First-principles data

GaN(10-10), with one NH2 on each top Ga and one H on each top N, etch step *Ga + *NH2 + HI(g) → *Ga-I + NH3(g) (HI turning NH2 into NH3), 0.99 nm² cell by r2SCAN+rVV10 -> Ga-I distance in the product between the atoms that were meant to bond 4.03 Å